First-principles data

HSE06 hybrid DFT predicts that AgF<sub>3</sub>Mg (space group R-3c) has a calculated minimum direct energy gap of 4.70 eV.

HSE06 hybrid DFT predicts that AgCrOF5 (space group Cm) has a calculated minimum direct energy gap of 2.34 eV.

PBE+U gives Cs2MnPdCl6 (space group I4/mmm) a cell volume per atom of 30 A^3/atom.

r²SCAN+D4 gives I<sub>5</sub>NbScSe<sub>2</sub> (space group F222) a crystal density of 4.82 g/cm3 and an energy relative to competing phases of 30 meV atom⁻¹.

G₀W₀@r²SCAN gives CdMn3O4 (space group Pm-3m) (start: r²SCAN) an E<sub>g</sub> (G0W0/r2SCAN) of 2.19 eV, a smallest same-spin direct gap from G0W0 on top of r²SCAN of 2.19 eV, a spin splitting of the conduction band edge (r2SCAN+G0W0) of 0.00 eV and a VBM spin splitting from G0W0 with an r2SCAN starting point of 0.00 eV.

r2SCAN meta-GGA predicts that Gd<sub>4</sub>PdSb<sub>4</sub> (space group R3m) has a calculated VBM–CBM gap of 0.0 eV.

DFT (PBE) predicts that TiAs (titanium arsenide) (space group Fm-3m) has a magnetic moment per atom of 0.0 μ_B/atom.

r2SCAN meta-GGA gives Li3MgHg4 (space group Im-3m) a cell volume per atom of 19 A^3/atom.